{"compound": "intermetallic CaYPt2", "space_group": "P4/mmm, tetragonal", "method": "r²SCAN", "Vzz at the Ca nucleus [×10²¹ V/m²]": -0.31, "calcium electric field gradient (EFG) asymmetry parameter": 0.00, "magnitude of the Ca quadrupole coupling constant [MHz]": 0.303, "highest-frequency Ca NQR line [MHz]": 0.065, "Vzz at the Y nucleus [×10²¹ V/m²]": 1.49, "yttrium electric field gradient (EFG) asymmetry parameter": 0.00}
{"compound": "NdPdSb2", "space_group": "P4/nmm", "method": "r²SCAN", "absorptive part of the interband relative permittivity at 0.5 eV": 94, "absorptive part of the interband relative permittivity at 0.75 eV": 47, "absorptive part of the interband relative permittivity at 1 eV": 34, "absorptive part of the interband relative permittivity at 1.25 eV": 24, "absorptive part of the interband relative permittivity at 1.5 eV": 15, "absorptive part of the interband relative permittivity at 2 eV": 9.8}
{"compound": "C3H9ClOPdS", "space_group": "P2_1/c, monoclinic", "method": "HSE06", "calculated direct gap Eg^dir [eV]": 4.15, "calculated energy gap including spin-orbit interaction [eV]": 4.13}
{"compound": "lithium aluminum chromium telluride (LiAlCr4Te8)", "space_group": "F-43m, cubic", "method": "r²SCAN+rVV10", "heat of formation [eV per atom]": -0.55}
{"compound": "rubidium nickel rhodium sulfide (RbNiRhS3)", "space_group": "P2_1/m, monoclinic", "method": "r²SCAN", "mean net atomic charge of Rb from Bader analysis [e]": 0.82, "mean net atomic charge of Ni from Bader analysis [e]": 0.66, "mean net atomic charge of Rh from Bader analysis [e]": 0.60, "mean net atomic charge of S from Bader analysis [e]": -0.69}
{"compound": "HgZnSe2", "space_group": "Pnma", "method": "r²SCAN + SOC", "electronic band gap at the r2SCAN+SOC level [eV]": 0.73}
{"compound": "potassium thallium lead selenide (KTlPbSe2)", "space_group": "C2/m, monoclinic", "method": "r²SCAN shifted to the HSE06 gap + SOC", "n∞": 2.98, "optical permittivity ε_opt": 8.87, "589 nm refractive index": 3.37, "zero-frequency electronic birefringence Δn(0)": 0.581, "birefringence at 589 nm": 0.584, "absorption threshold for vertical transitions at α = 1 μm⁻¹ [eV]": 1.30}
{"compound": "intermetallic MgNb2Pd9", "space_group": "P4/mmm, tetragonal", "method": "r²SCAN", "number of electrons in occupied 4d states per Nb atom": 4.0, "EF-referenced center of mass of the occupied Nb 4d partial DOS [eV]": -3.72, "number of electrons in occupied 4d states per Pd atom": 9.3, "EF-referenced center of mass of the occupied Pd 4d partial DOS [eV]": -3.69}